Calculated properties

At the RPBE at r2SCAN's lattice level, the Al_Ga-O_i associate in GaInO4Zn in P2/m (Ga/Zn row ordering, q = 0, point group Cs) shows a bond length r(O–O) in the defect center of 1.458 Å and an average Al–O bond length over 5 bonds to the defect Al of 1.847 Å. At the transition-state theory on ωB97M-V//r2SCAN+rVV10 level, (dimethylamino)trimethylsilane adsorbed on α-cristobalite SiO2(101) with 4.9 Q³ silanols per nm² (cell footprint 1.63 nm², gas pressure set to 10 Pa) (remark: not checked against measurements) shows a log10 of the equilibrium fractional coverage by the intact molecule at 250 °C, ignoring reactions of -5.2.